1. bare W(110), reaction Hf(MeCp)2Me(OMe) → C14H19HfO* + H* (by C-H scission; Hf(MeCp)2Me(OMe) = methoxo(methyl)bis(methylcyclopentadienyl)hafnium) at a full inhibitor layer of pyridine (bound by pyridine → C5H4N* + ½ H2; 4.7 per nm²), less one molecule per cell,, 1.48 nm² cell, gas at 10 Pa: transition-state theory on optB88-vdW//r²SCAN+rVV10 (remark: not checked against measurements; the reference layer relaxed to a lower form; with estimated vibrations) Ea(from adsorbed state, 250 °C) in the Arrhenius rate law 1.44 eV, log10 of the surface reaction rate constant relative to the adsorbed state, k in s⁻¹, T = 250 °C -3.2, log10 of the reaction probability per surface collision at 250 °C -12.7
2. amorphous SiO₂ with 4.1 OH per 100 Å² of surface, reaction O-[C3H9Si]* + MoOCl4 → O-MoCl4(O[C3H9Si])* at a full inhibitor layer of (dimethylamino)trimethylsilane (bound by SiMe3(NMe2) + H* → SiC3H9* + C2H7N; 2.8 per nm²), lateral cell area 1.45 nm², under 10 Pa of gas: transition-state theory on optB88-vdW//r²SCAN+rVV10 (remark: not checked against measurements; one patch of a glass that a learned potential made; the slab has a lower form; with estimated vibrations) Ea(from adsorbed state, 400 °C) in the Arrhenius rate law 1.83 eV, log10 of the surface reaction rate constant relative to the adsorbed state, k in s⁻¹, T = 400 °C -2.0, decadic logarithm of the reverse reaction rate constant, k in s⁻¹, at 400 °C 2.2, log10 of the gross forward rate per site in s⁻¹ at 400 °C, not corrected for the reverse reaction -10.5
3. monoclinic ZrO₂(1̄11), hydroxylated (4.5 bridging OH per nm²), reaction Ru(tmm)(CO)3 → Ru(tmm)(CO)2* + CO (Ru(tmm)(CO)3 = tricarbonyl(trimethylenemethane)ruthenium), lateral cell area 1.33 nm², under 10 Pa of gas: transition-state theory on r²SCAN+rVV10 (remark: this method missed its lab check on sticking probabilities) Ea(from adsorbed state, 250 °C) in the Arrhenius rate law 1.47 eV, log10 of the prefactor of the reaction from the adsorbed state in s⁻¹ at 250 °C 12.7, log10 of the surface reaction rate constant relative to the adsorbed state, k in s⁻¹, T = 250 °C -1.4, decadic logarithm of the reverse reaction rate constant, k in s⁻¹, at 250 °C 9.6, log10 of the reaction probability per surface collision at 250 °C -12.3
4. amorphous HfO₂ with 6.7 OH per 100 Å² of surface, reaction O-H* + Hf(NMe2)4 → O-Hf(NMe2)3* + HNMe2 (Hf(NMe2)4 = tetrakis(dimethylamido)hafnium) at a full inhibitor layer of hexamethyldisilazane (bound by SiMe3(NHSiMe3) + H* → SiC3H9* + SiC3H11N; 2.5 per nm²), lateral cell area 1.19 nm², under 10 Pa of gas: transition-state theory on ωB97M-V//r²SCAN+rVV10 (remark: not checked against measurements; one patch of a glass that a learned potential made; the top may be a constrained point on the way into the layer; with estimated vibrations) Ea(from adsorbed state, 250 °C) in the Arrhenius rate law 1.49 eV, log10 of the surface reaction rate constant relative to the adsorbed state, k in s⁻¹, T = 250 °C -4.6, log10 of the reaction probability per surface collision at 250 °C -15.9